Simulation summary

We ran LDA on AsCsCu3KPRb (R3m, rhombohedral) (1 + 1 superlattice) (remark: doubtful) and found that its mean electron mass is 0.31 electron masses. When Bi2Ru3Ti2 (R3m, rhombohedral) is calculated with PBEsol (remark: doubtful: the gap is so narrow that the bands may be inverted), the mean electron mass is 0.73 electron masses. When ordered GaAs0.5P0.5 (Pmc21, orthorhombic) (1 + 1 superlattice) is calculated with r2SCAN-L, the mean electron mass is 0.18 electron masses. We ran HSE06 on O4SnZr (Cmmm, orthorhombic) (1 + 1 superlattice) and found that its mean electron mass is 0.39 electron masses. When BiRu3SbTi2 (R3m, rhombohedral) (1 + 1 superlattice) is calculated with PBEsol (remark: doubtful: the gap is so narrow that the bands may be inverted), the mean electron mass is 0.65 electron masses. We ran r2SCAN on BaGaNbO6Sr (F-43m, cubic) (1 + 1 superlattice) (remark: doubtful) and found that its mean electron mass is 1.40 electron masses. We ran GLLB-SC on AsHSr (R3m, rhombohedral) and found that its mean electron mass is 0.41 electron masses. We ran HSE06 on CaNa2Sb2Sr (P-4m2, tetragonal) (3 + 3 superlattice) (remark: doubtful) and found that its mean electron mass is 0.56 electron masses. When magnesium germanium arsenide (MgGeAs2) (I-42d, tetragonal) is calculated with r2SCAN, the mean electron mass is 0.10 electron masses. We ran r2SCAN on Ca2Mg4Se3S3 (P2/m) (1 + 1 superlattice) (remark: doubtful) and found that its mean electron mass is 0.47 electron masses. We ran BEEF-vdW on BaSrO4 (C2/m) (1 + 1 superlattice) and found that its mean electron mass is 0.63 electron masses. We ran rSCAN on AgS2Sc (I-42d, tetragonal) and found that its mean electron mass is 0.93 electron masses. When CuPRb2 (Cmcm, orthorhombic) is calculated with r2SCAN, the mean electron mass is 0.44 electron masses. We ran LDA on CaS3Sn2 (P-3m1, trigonal) (remark: doubtful: the gap is so narrow that the bands may be inverted) and found that its mean electron mass is 0.17 electron masses. When K2Au4AsP (I-4) (1 + 1 superlattice) is calculated with r2SCAN, the mean electron mass is 0.32 electron masses. When As2Fe3HfTi (R3m, rhombohedral) (2 + 2 superlattice) is calculated with r2SCAN (remark: doubtful), the mean electron mass is 7.84 electron masses.